Simulation summary

Gd3ScO (Pm-3m), at 3 GPa by PBEsol+SOC (remark: not the ground state) → near-Fermi-level density of states (DOS, window half-width ≈ 0.2 eV) 0.970 states/eV per atom, largest atomic spin magnetic moment 6.807 μB, max. abs. orbital moment on a single atom 0.050 μB
Pd$_{5}$AuAg$_{2}$ (P2/m) by LDA → near-Fermi-level density of states (DOS, window half-width ≈ 0.2 eV) 1.048 states/eV per atom
Co2TiSi2 (I4/mmm) by LDA → near-Fermi-level density of states (DOS, window half-width ≈ 0.2 eV) 0.532 states/eV per atom
W$_{2}$Al (I4/mmm) by OFR2 → near-Fermi-level density of states (DOS, window half-width ≈ 0.2 eV) 0.727 states/eV per atom, Fermi velocity averaged over the Fermi surface 3.786 10⁵ m/s
V$_{5}$Ni (P2/m), +0.5% biaxial strain parallel to (001) by HISS → near-Fermi-level density of states (DOS, window half-width ≈ 0.2 eV) 0.752 states/eV per atom
BaPtSn3 (I4mm) by GGA-PBEsol → near-Fermi-level density of states (DOS, window half-width ≈ 0.2 eV) 0.331 states/eV per atom
Nb$_{3}$CrC$_{4}$ (Pm-3m), -2% biaxial strain parallel to (001) by MS1 → near-Fermi-level density of states (DOS, window half-width ≈ 0.2 eV) 0.286 states/eV per atom, spin polarisation of the electronic states near the Fermi level -3.66 %, largest atomic spin magnetic moment 2.288 μB, strain energy E$_{s}$ 21.49 meV/atom, avg. in-plane stress (+ = tension) -16.70 GPa
VTi$_{3}$C$_{2}$Si$_{2}$ (Pmm2) by GGA-PBEsol → near-Fermi-level density of states (DOS, window half-width ≈ 0.2 eV) 0.626 states/eV per atom
rock-salt NbC, +2% (110) biaxial strain, out-of-plane dimension fixed by HSE06 → near-Fermi-level density of states (DOS, window half-width ≈ 0.2 eV) 0.308 states/eV per atom, Fermi velocity averaged over the Fermi surface 9.663 10⁵ m/s, strain energy E$_{s}$ 20.38 meV/atom, avg. in-plane stress (+ = tension) 14.33 GPa
SnGe (P-3m1), pressurized to 2 GPa by r²SCAN+SOC → near-Fermi-level density of states (DOS, window half-width ≈ 0.2 eV) 0.188 states/eV per atom, Fermi velocity averaged over the Fermi surface 4.515 10⁵ m/s
AuYTe$_{2}$ (R3m), cell parameters taken from AgYTe$_{2}$ by rVV10 → near-Fermi-level density of states (DOS, window half-width ≈ 0.2 eV) 0.092 states/eV per atom
VCr$_{3}$ (Fm-3m) by vdW-DF2 → near-Fermi-level density of states (DOS, window half-width ≈ 0.2 eV) 0.635 states/eV per atom, Fermi velocity averaged over the Fermi surface 4.765 10⁵ m/s